DFT results

Q: What does r2SCAN give for monoclinic Sc$_3$Ni$_4$Ga$_2$ (C2/m, no. 12)?
A: The Fermi-level density of states is 0.59 per eV per atom.

Task: estimate the r2SCAN result for cubic Zr$_4$CoGa$_{12}$ (Im-3m, no. 229).
Answer: Fermi-level density of states 0.38 per eV per atom

Q: What does r2SCAN give for orthorhombic NbPd$_2$Pt (Pmmn, no. 59)?
A: The Fermi-level density of states is 0.54 per eV per atom.

Task: estimate the r²SCAN+rVV10 result for FeTaSe3 (P21/m).
Answer: Fermi-level density of states 0.097 per eV per atom

Task: estimate the r2SCAN result for hexagonal Gd$_2$Mn$_3$Cu$_9$P$_7$ (P-6, no. 174).
Answer: Fermi-level density of states 0.084 per eV per atom

Task: estimate the r2SCAN result for orthorhombic Sr$_2$Pd$_3$Ge$_5$ (Ibam, no. 72).
Answer: Fermi-level density of states 0.34 per eV per atom

Task: estimate the r2SCAN result for FeRhIrGa (F-43m).
Answer: Fermi-level density of states 0.53 per eV per atom

Q: What does r2SCAN give for orthorhombic MgAgZnGa$_2$ (Cmcm, no. 63)?
A: The Fermi-level density of states is 0.27 per eV per atom.

Q: What does r2SCAN give for monoclinic La$_4$Pd$_2$In$_5$ (P2/m, no. 10)?
A: The Fermi-level density of states is 0.65 per eV per atom.

Q: What does r2SCAN give for hexagonal CaRuB (P-6m2, no. 187)?
A: The Fermi-level density of states is 0.31 per eV per atom.

Q: What does r2SCAN give for tetragonal CaY$_2$Pd (P4/mmm, no. 123)?
A: The Fermi-level density of states is 0.89 per eV per atom.

Task: estimate the r²SCAN+rVV10 result for La7As5Te (Cmcm).
Answer: Fermi-level density of states 0.50 per eV per atom